Calculated properties

HSE06 (relaxed in HSE06) run on O_i in amorphous Ga2O3, at a site where it rests at charge 0 as a peroxide ion, with O bonded to Ga at 2.07 Å, Ga at 2.08 Å, and O bonded to Ga at 1.92 Å, Ga at 1.96 Å (remark: a learned potential made the glass; not checked against measurements, and a related check on crystals missed; the RPA puts such levels lower in energy; one site in one model) finished: transition level below conduction band (0/-2) = 1.51 eV
GGA-PBEsol run on La,W-codoped polar orthorhombic Hf0.5Zr0.5O2 (Pca2₁) with 12.5% La and 6.25% W on the cation sites, stress-free, one quasi-random Hf13Zr13La4W2O64 cell, single domain, axis 1 the long one and 3 along the polarization as counted from fluorite (remark: not checked against measurements) finished: elastic constant C11 = 272 GPa, elastic constant C22 = 325 GPa, elastic constant C33 = 328 GPa, elastic constant C23 = 127 GPa, elastic constant C13 = 95 GPa, elastic constant C12 = 117 GPa
r2SCAN on r2SCAN+rVV10 geometries run on am-SiO2 with a surface OH concentration of 4.1 per nm², C atom (in a molecule with no bond to the surface; bonded to 2 H and 2 C) of intact adsorbed (2,4-dimethylpentadienyl)(ethylcyclopentadienyl)ruthenium, coverage 0.69 per nm² (remark: one small patch, and a learned potential made the glass; the surface is metastable, as it has a lower form) finished: Bader charge of C (ground state) = 0.07 e, Bader charge of C (with the core hole, counting its charge) = -1.08 e, adsorbate's gain of Bader electrons with the core hole (which overstates the charge transfer) = 0.05
harmonic transition-state theory on rev-vdW-DF2 run on the reaction NiCl2* + SiI3* → NiCl* + SiClI3* on Ni/Si-terminated NiSi(111) (remark: this method missed its lab check on barriers; further bonds break past the saddle) finished: log10 of the forward rate constant in s⁻¹ (200 °C, per site at unit coverages) = 1.7, log10 of the forward rate constant in s⁻¹ (300 °C, per site at unit coverages) = 3.7, log10 of the forward rate constant in s⁻¹ (400 °C, per site at unit coverages) = 5.1
r²SCAN run on InGaZnO4 (amorphous, low density, 5.53 g/cm³), O atom (bonded to 2 In, 1 Ga and 1 Zn at 1.81 to 2.37 Å), defect-free, quenched sample 8 (remark: such values missed their lab check; a learned potential made the glass) finished: quadrupole coupling C_Q of ¹⁷O = 2.64 MHz, field-gradient asymmetry η = 0.85
r2SCAN+rVV10 run on α-germanium(II) selenide, N_{Se} finished: distance from the N atom to its nearest neighbour, Ge (charge 0) = 1.91 Å, displacement of the N atom from the lattice site (charge 0) = 0.53 Å, distance from the N atom to its nearest neighbour, Ge (charge -1) = 1.92 Å, displacement of the N atom from the lattice site (charge -1) = 0.51 Å
DD-RSH-CAM run on Al7BN8 in Cm, P on Al's site, an ordered alloy, on the 4b site with 4 N neighbours at a mean 1.88 Å (remark: this charge state isn't settled) finished: distance from the P atom to its nearest neighbour, N (charge +2) = 1.61 Å, displacement of the P atom from the lattice site (charge +2) = 0.15 Å, distance from the P atom to its nearest neighbour, N (charge 0) = 1.73 Å, displacement of the P atom from the lattice site (charge 0) = 0.21 Å, distance from the P atom to its nearest neighbour, N (charge -2) = 1.78 Å, displacement of the P atom from the lattice site (charge -2) = 0.64 Å
DFT-LDA run on antiparallel (AP) bilayer PtS2 at 50% of the sliding displacement from AbC/AcB to AbC/BaC, at -4% biaxial strain, sites lettered from the bottom, anions in capitals (remark: not checked against measurements) finished: energy relative to AbC AcB stacking = 23.24 meV per unit cell, interlayer spacing between the facing atomic planes = 2.938 Å